r²SCAN gives Ga$_{3}$In$_{5}$Cd$_{3}$HgS$_{16}$ (space group R3m) a bulk modulus of 76 GPa.
r2SCAN+rVV10 predicts that Cd$_{3}$Y$_{2}$Na$_{2}$ (space group I4/mmm) has a bulk modulus of 19 GPa.